Within RPBE on rescaled r2SCAN geometries, Ar at an interstitial site (Ar(i)) in cubic TaC (Fm-3m) (Ar kicks one C atom off its site and occupies it, Ar pressure of 1 bar, assuming no compound formation) (remark: not checked against measurements; the small cell strains the interstitial, raising its energy) is found to have a log10 of the argon solubility (atoms per host atom) at 100 °C of -200.7, a log10 of the argon solubility (atoms per host atom) at 400 °C of -113.9 and a log10 of the argon solubility (atoms per host atom) at 800 °C of -73.6. The Ar–vacancy complex in cubic Pt (Fm-3m) (1 bar Ar, equilibrium vacancies, compound phases excluded) was studied in PBEsol on rescaled r2SCAN geometries (remark: not checked against measurements; run without spin, though r2SCAN would give the crystal moments), where its log10 of the argon solubility (atoms per host atom) at 100 °C equals -84.9, its log10 of the argon solubility (atoms per host atom) at 400 °C equals -50.1 and its log10 of the argon solubility (atoms per host atom) at 800 °C equals -33.9. Within r2SCAN+rVV10 on rescaled r2SCAN geometries, Ar at an interstitial site (Ar(i)) in hexagonal TaN (P-62m) (p(Ar) = 1 bar, compound formation neglected) (remark: not checked against measurements; the small cell strains the interstitial, raising its energy) is found to have a log10 of the argon solubility (atoms per host atom) at 100 °C of -185.7, a log10 of the argon solubility (atoms per host atom) at 400 °C of -106.4 and a log10 of the argon solubility (atoms per host atom) at 800 °C of -69.6. Within PBEsol on rescaled r2SCAN geometries, Ar at an interstitial site (Ar(i)) in cubic Pd (Fm-3m) (Ar kicks one Pd atom off its site and occupies it, Ar pressure of 1 bar, assuming no compound formation) (remark: not checked against measurements; run without spin, though r2SCAN would give the crystal moments; the small cell strains the interstitial, raising its energy) is found to have a log10 of the argon solubility (atoms per host atom) at 100 °C of -128.9, a log10 of the argon solubility (atoms per host atom) at 400 °C of -74.0 and a log10 of the argon solubility (atoms per host atom) at 800 °C of -48.4.